Computed values

At the vdW-DF-cx level, orthorhombic Cu6AlSn (space group Pmm2, No. 25) shows a computed band gap of 0.0 eV.
At the DFT-PBEsol level, monoclinic Pt2PdIrSi4 (space group Pm, No. 6) shows a computed band gap of 0.0 eV.